At the PBEsol level, CrNbCN (space group R3m) (remark: without LO-TO splitting) shows a highest optical phonon frequency at Γ of 678 cm⁻¹.
At the LDA level, the (112̄0) surface of Ga₃Al₂P₂Sb₃ (space group R3m) (4.1 Å thin film) shows an ionization potential (IP) of 5.4 eV.
According to PET-OMat-S (machine-learned potential), La₈Ag₆CuAu (space group I4/mmm) has an arithmetic mean of the Voigt and Reuss shear moduli of 18.80 GPa, a VRH-averaged elastic modulus E of 50.28 GPa, a highest Γ-point phonon frequency of the simulation cell of 98.83 cm⁻¹, a mixing energy relative to La₄Ag₃Cu and La₄Ag₃Au in the P4/mmm structure of 0.112 meV atom⁻¹, an isotropic Poisson ratio (VRH) of 0.337 and an aggregate compressional wave velocity V_P of 3.174 km s⁻¹.
According to optPBE-vdW, Va_{Sb} (q = 0) (next to 1 Al and 3 Ga) in Ga₂Al₂AsSb₃ (space group P3m1) (calculated in a cell of 32 atoms) has a D(E) averaged from about 0.4 eV below to about 0.4 eV above E_F of 0.109 states/eV per atom.
At the HSEsol+SOC level, the (010) surface of Pb₃Zn₂S₅ (space group C2/m) (6.1 Å thin film) (remark: doubtful: it includes the strain energy of another functional's geometry) shows a γ_surf of 0.4 J/m².
At the HSE06 level, Cu_{Ag} (site 2 of 4) in Ag₄HgGe₂S₇ (space group Cc) (1 out of 8) shows a substitution energy of -0.3 eV.
At the r²SCAN level, Hᵢ (q = 0) in Pd₄GeSe₈ (space group R3̄m) (calculated in a cell of 26 atoms) shows a D(E) averaged from about 0.4 eV below to about 0.4 eV above E_F of 0.410 states/eV per atom.
At the r²SCAN level, a neutral Nb-on-As antisite (next to 6 Nb) in TaNb7As3P5 (space group C2) (32-atom cell, from the pure elements) shows a formation energy E_f of 4.4 eV.
According to r2SCAN+D3(BJ), Ga8RhSe7 (space group Pm) (middle pair) has an energy of the pair relative to the two isolated defects of -0.262 eV.
According to r2SCAN+rVV10, V6CrOs4Ru (space group Imm2) has a D(E) averaged from about 0.4 eV below to about 0.4 eV above E_F of 1.007 states/eV per atom and a mixing energy relative to V₆CrRu₅ and V₆CrOs₅ in the Immm structure of -6.004 meV atom⁻¹.
According to LDA, the (110) surface of Mn3Pt2Ni5 (space group Pmmm) (6.3 Å film) has a D(E) averaged from about 0.2 eV below to about 0.2 eV above E_F of 1.400 states/eV per atom, a spin polarisation of the electronic states near the Fermi level of -16.52 % and a maximum local spin moment of 3.871 Bohr magnetons.
At the r²SCAN level, a neutral Ge-on-Sn antisite in SnGe6Si (space group R3) (32-atom cell, from the pure elements) shows a formation energy E_f of -0.1 eV.